{"compound": "AlBaH5", "space_group": "No. 33", "method": "DFT (r2SCAN)", "elastic constant (C11) [GPa]": 60.1, "elastic constant (C12) [GPa]": 25.1, "elastic constant (C13) [GPa]": 29.0, "elastic constant (C22) [GPa]": 72.8, "elastic constant (C23) [GPa]": 23.3, "elastic constant (C33) [GPa]": 69.4}
{"compound": "GaY3Zn2", "space_group": "No. 164", "method": "DFT (r2SCAN)", "elastic constant (C11) [GPa]": 133, "elastic constant (C12) [GPa]": 40.7, "elastic constant (C13) [GPa]": 30.4, "elastic constant (C33) [GPa]": 138, "elastic constant (C44) [GPa]": 35.6, "elastic constant (C14) [GPa]": 12.9}
{"compound": "As2Li2O8Th", "space_group": "No. 14", "method": "DFT (r2SCAN)", "elastic constant (C44) [GPa]": 38.3, "elastic constant (C55) [GPa]": 31.6, "elastic constant (C66) [GPa]": 40.9, "elastic constant (C15) [GPa]": -17.1, "elastic constant (C25) [GPa]": 2.5, "elastic constant (C35) [GPa]": -11.9}
{"compound": "Bi2NbZr8", "space_group": "No. 12", "method": "DFT (r2SCAN)", "elastic constant (C11) [GPa]": 137, "elastic constant (C12) [GPa]": 69.7, "elastic constant (C13) [GPa]": 72.6, "elastic constant (C22) [GPa]": 162, "elastic constant (C23) [GPa]": 62.5, "elastic constant (C33) [GPa]": 182}
{"compound": "FeO8V3", "space_group": "No. 8", "method": "r2SCAN+U", "elastic constant (C46) [GPa]": -2.5}
{"compound": "ABW-type AlCsO4Si", "method": "DFT (r2SCAN)", "elastic constant (C44) [GPa]": 53.0, "elastic constant (C55) [GPa]": 20.8, "elastic constant (C66) [GPa]": 42.1}
{"compound": "C18H14F4N2O2", "space_group": "No. 2", "method": "r2SCAN+rVV10", "elastic constant (C44) [GPa]": 17.7, "elastic constant (C55) [GPa]": 12.3, "elastic constant (C66) [GPa]": 16.9, "elastic constant (C14) [GPa]": -4.8, "elastic constant (C15) [GPa]": -0.5, "elastic constant (C16) [GPa]": 7.9}
{"compound": "AuCa6Pt2", "space_group": "No. 71", "method": "DFT (r2SCAN)", "elastic constant (C44) [GPa]": 9.2, "elastic constant (C55) [GPa]": 35.1, "elastic constant (C66) [GPa]": 8.8}